Simulation summary

According to PBEsol, KAuF6 [R-3m] (remark: without LO-TO splitting) has a top optical phonon of 615 cm-1.